formula  space group  method  result  measured
Mg2NdSi2  P4/mmm, No. 123  r2SCAN  ρ 3.94 g/cm3; energy above the convex hull of competing phases -4 meV/atom; density of states at the Fermi level 0.29 per eV per atom  -
RaLaFe2O5  P4/mmm  r2SCAN+U  ρ 7.33 g/cm3; energy above the convex hull of competing phases 20 meV/atom; density of states at the Fermi level 0.05 per eV per atom  -
MnFeN2  P-3m1  r2SCAN  ρ 6.55 g/cm3; energy above the convex hull of competing phases 104 meV/atom; cohesive energy (E_coh) 4.63 eV per atom; density of states at the Fermi level 0.32 per eV per atom  -
BeGa2P4Sn  I-42m, No. 121  r2SCAN  ρ 4.05 g/cm3; energy above the convex hull of competing phases 1 meV/atom; cohesive energy (E_coh) 3.70 eV per atom  -
Fe6HSi2  Fm-3m, No. 225  r2SCAN  ρ 6.81 g/cm3; energy above the convex hull of competing phases 46 meV/atom; cohesive energy (E_coh) 4.55 eV per atom; density of states at the Fermi level 0.47 per eV per atom  -
CaGaGeN3  Cc, No. 9  r2SCAN  ρ 4.81 g/cm3; energy above the convex hull of competing phases 5 meV/atom; cohesive energy (E_coh) 4.61 eV per atom  -
BTa  P63/mmc, No. 194  r2SCAN  ρ 13.67 g/cm3; cohesive energy (E_coh) 7.76 eV per atom; density of states at the Fermi level 0.211 per eV per atom  BTa (orthorhombic, Cmcm): density 14.29 g/cm³ (theoretical density)
B3VW4  I4/mcm, No. 140  r2SCAN  ρ 14.93 g/cm3; energy above the convex hull of competing phases -18 meV/atom; cohesive energy (E_coh) 7.36 eV per atom; density of states at the Fermi level 0.39 per eV per atom  -